Computed values

[r2SCAN+rVV10] C10H12N2O10Zn2 (P21/c): N 2p orbital occupancy per atom = 3.6, barycentre of the filled part of the N 2p band referenced to the valence band edge Ev = -4.69 eV, H 1s orbital occupancy per atom = 0.6, barycentre of the filled part of the H 1s band referenced to the valence band edge Ev = -5.84 eV, Zn 3d orbital occupancy per atom = 10, barycentre of the filled part of the Zn 3d band referenced to the valence band edge Ev = -3.91 eV
[r2SCAN] Ga13Al3 (P1): Ga 4s orbital occupancy per atom = 1.2, Ga 4s-band center vs. EF (occupied states) = -5.72 eV, Ga 4p orbital occupancy per atom = 1.9, Ga 4p-band center vs. EF (occupied states) = -4.20 eV, Al 3p orbital occupancy per atom = 1.8, Al 3p-band center vs. EF (occupied states) = -4.70 eV